Simulation summary

Task: estimate the DFT (r2SCAN) result for Li2PtSb (F-43m).
Answer: interband part of Im ε(ω) at a photon energy of 0.5 eV 18, interband part of Im ε(ω) at a photon energy of 0.75 eV 16, interband part of Im ε(ω) at a photon energy of 1 eV 5.5, interband part of Im ε(ω) at a photon energy of 1.25 eV 2.9, interband part of Im ε(ω) at a photon energy of 1.5 eV 2.0 and interband part of Im ε(ω) at a photon energy of 2 eV 1.2

Task: estimate the DFT (r2SCAN) result for cubic InAuZr6 (Pm-3).
Answer: interband part of Im ε(ω) at a photon energy of 3 eV 9.9 and interband part of Im ε(ω) at a photon energy of 5 eV 6.7

Q: What does DFT (r2SCAN) give for rhombohedral Al8TaSc3 (R3m)?
A: The interband part of Im ε(ω) at a photon energy of 0.5 eV is 52, the interband part of Im ε(ω) at a photon energy of 0.75 eV is 45, the interband part of Im ε(ω) at a photon energy of 1 eV is 33, the interband part of Im ε(ω) at a photon energy of 1.25 eV is 36, the interband part of Im ε(ω) at a photon energy of 1.5 eV is 37 and the interband part of Im ε(ω) at a photon energy of 2 eV is 32.

Task: estimate the DFT (r2SCAN) result for orthorhombic Cu10LaBa (Pmmm).
Answer: interband part of Im ε(ω) at a photon energy of 0.5 eV 105, interband part of Im ε(ω) at a photon energy of 0.75 eV 64, interband part of Im ε(ω) at a photon energy of 1 eV 35, interband part of Im ε(ω) at a photon energy of 1.25 eV 21, interband part of Im ε(ω) at a photon energy of 1.5 eV 14 and interband part of Im ε(ω) at a photon energy of 2 eV 9.3

Task: estimate the DFT (r2SCAN) result for orthorhombic CoNdSi2 (Cmcm).
Answer: interband part of Im ε(ω) at a photon energy of 0.5 eV 42, interband part of Im ε(ω) at a photon energy of 0.75 eV 32, interband part of Im ε(ω) at a photon energy of 1 eV 22, interband part of Im ε(ω) at a photon energy of 1.25 eV 17, interband part of Im ε(ω) at a photon energy of 1.5 eV 13 and interband part of Im ε(ω) at a photon energy of 2 eV 11

Task: estimate the DFT (r2SCAN) result for orthorhombic Sc4CCl6 (Pbam).
Answer: interband part of Im ε(ω) at a photon energy of 3 eV 2.4 and interband part of Im ε(ω) at a photon energy of 5 eV 2.8

Task: estimate the DFT (r2SCAN) result for hexagonal SnNbHfC (P63mc).
Answer: interband part of Im ε(ω) at a photon energy of 0.5 eV 31, interband part of Im ε(ω) at a photon energy of 0.75 eV 36, interband part of Im ε(ω) at a photon energy of 1 eV 42, interband part of Im ε(ω) at a photon energy of 1.25 eV 23, interband part of Im ε(ω) at a photon energy of 1.5 eV 16 and interband part of Im ε(ω) at a photon energy of 2 eV 16

Task: estimate the r2SCAN+rVV10 result for monoclinic Y6Si2BiSe3 (C2/m).
Answer: interband part of Im ε(ω) at a photon energy of 0.5 eV 0.78, interband part of Im ε(ω) at a photon energy of 0.75 eV 0.98, interband part of Im ε(ω) at a photon energy of 1 eV 4.3, interband part of Im ε(ω) at a photon energy of 1.25 eV 8.7, interband part of Im ε(ω) at a photon energy of 1.5 eV 11 and interband part of Im ε(ω) at a photon energy of 2 eV 9.7

Q: What does DFT (r2SCAN) give for orthorhombic SnRhMg3 (Cmcm)?
A: The interband part of Im ε(ω) at a photon energy of 3 eV is 15 and the interband part of Im ε(ω) at a photon energy of 5 eV is 6.5.

Task: estimate the DFT (r2SCAN) result for tetragonal Zn2Au2Sb (I4/mmm).
Answer: interband part of Im ε(ω) at a photon energy of 0.5 eV 57, interband part of Im ε(ω) at a photon energy of 0.75 eV 40, interband part of Im ε(ω) at a photon energy of 1 eV 43, interband part of Im ε(ω) at a photon energy of 1.25 eV 34, interband part of Im ε(ω) at a photon energy of 1.5 eV 30 and interband part of Im ε(ω) at a photon energy of 2 eV 25

Q: What does DFT (r2SCAN) give for cubic Ru2Np (Fd-3m)?
A: The interband part of Im ε(ω) at a photon energy of 0.5 eV is 100, the interband part of Im ε(ω) at a photon energy of 0.75 eV is 72, the interband part of Im ε(ω) at a photon energy of 1 eV is 62, the interband part of Im ε(ω) at a photon energy of 1.25 eV is 68, the interband part of Im ε(ω) at a photon energy of 1.5 eV is 47 and the interband part of Im ε(ω) at a photon energy of 2 eV is 36.

Task: estimate the DFT (r2SCAN) result for Y2Cu2GeSi (P-6m2).
Answer: interband part of Im ε(ω) at a photon energy of 3 eV 8.0 and interband part of Im ε(ω) at a photon energy of 5 eV 9.6